WV₆O₁₂ (R3̄)
functional: r2SCAN
remark: without LO-TO splitting
maximum zone-center phonon frequency (no LO-TO splitting): 661 cm-1

Sc₂Sr₃O₅Te (P4/mmm)
functional: SevenNet-l3i5 (machine-learned potential)
ΔHf: -2.9 eV/atom

NaGeH (P2₁/m), on the lattice of NaSnH
functional: PBEsol
remark: without LO-TO splitting
maximum zone-center phonon frequency (no LO-TO splitting): 1581 cm-1

Ga₂BP₃ (Cmc2₁), +1.5% uniaxial strain along [010], other dimensions held
functional: LC-ωPBE
calculated minimum direct energy gap: 6.697 eV

Nb₃V₂N₅ (P6̄m2)
functional: mBEEF
ΔHf: -1.2 eV/atom

Ag2TeS (Cmc21)
functional: PET-OMAD-S (machine-learned potential)
atomic volume: 24 Å³ per atom

ZrBaP₂ (R3̄m)
functional: HSE06
near-Fermi-level density of states (DOS, window half-width ≈ 0.2 eV): 0.093 states/eV per atom
modulus of rigidity (Hill average): 48.18 GPa
Young's modulus E in the Hill approximation: 119.3 GPa
C11: 128.7 GPa
C12: 36.58 GPa
C13: 50.74 GPa

W₂Mg₃N₆ (I4/mmm)
functional: SevenNet-l3i5 (machine-learned potential)
atomic volume: 12 Å³ per atom

ordered BeSe₀.₂₅Te₀.₇₅ (P4̄m2), at 4 GPa
functional: mBEEF
atomic volume: 20 Å³ per atom

PtCuRu₂O₈ (Immm), -1.5% biaxial strain in the (100) plane
functional: r2SCAN
remark: without LO-TO splitting
maximum zone-center phonon frequency (no LO-TO splitting): 770 cm-1

CuAg₂Mo₂ (I4mm), at 12 GPa
functional: EAM (force field)
remark: doubtful: it relaxed to a cell whose proportions differ from the given one's by over 8%
lowest zone-center optical phonon frequency (negative if imaginary): 88.45 cm-1

AlGa₂SbAs₂ (Cm)
functional: PBEsol
remark: without LO-TO splitting
maximum zone-center phonon frequency (no LO-TO splitting): 349 cm-1

ZnSiPBi (I2₁2₁2₁)
functional: r2SCAN
atomic volume: 24 Å³ per atom

SnSr₃Se₄ (Cmmm)
functional: PBEsol
remark: doubtful
me*: 0.28 m_0

Mo6GaGe (Pm-3)
functional: HSE06
remark: doubtful: it includes the strain energy of another functional's geometry
ΔHf: -0.2 eV/atom

ordered Mg₀.₅Hg₀.₂₅Zn₀.₂₅Te (Pmm2)
functional: r2SCAN
unit-cell parameter a: 4.527 Å
b-axis lattice constant: 9.070 Å
unit-cell parameter c: 6.394 Å
ρ: 5.218 g/cm³
mean nearest-neighbour distance: 2.732 Å
smallest first-neighbour distance of magnesium: 2.780 Å